DFT results

At the HISS level, B$_{3}$P$_{2}$Sb [P3m1] shows a calculated widest gap near the Fermi level of 0.837 eV and a calculated gap between filled and empty levels of 0.837 eV.
At the HSE06 hybrid DFT level, Ti substituting for Al (site 3 of 4) in Al4PAs3 [Pmn21] (1 in 16) (remark: doubtful) shows a calculated widest gap near the Fermi level of 1.459 eV and a calculated gap between filled and empty levels of 1.459 eV.
According to HSE06 hybrid DFT, calcium metagermanate perovskite [Pnma] has a calculated widest gap near the Fermi level of 3.916 eV and a calculated gap between filled and empty levels of 3.916 eV.
According to DFT-LDA, S substituting for O (site 2 of 3) in Mg2CdSn3O6 [P1] (1 in 12) has a calculated widest gap near the Fermi level of 1.302 eV and a calculated gap between filled and empty levels of 1.302 eV.
At the SCAN level, RbMgBO3 [P213] shows a calculated widest gap near the Fermi level of 5.073 eV and a calculated gap between filled and empty levels of 5.073 eV.
At the r2SCAN50 level, Cs$_{2}$UO$_{2}$Cl$_{4}$ (caesium uranyl chloride) [C2/m] shows a calculated widest gap near the Fermi level of 7.897 eV and a calculated gap between filled and empty levels of 7.897 eV.
According to HISS, MgZn$_{3}$Sn$_{2}$O$_{8}$ [Imm2] has a calculated widest gap near the Fermi level of 4.042 eV and a calculated gap between filled and empty levels of 4.042 eV.
According to r2SCAN+rVV10, Ru substituting for Fe in LiNbFeSn [F-43m] (1 in 8) has a calculated widest gap near the Fermi level of 0.738 eV and a calculated gap between filled and empty levels of 0.738 eV.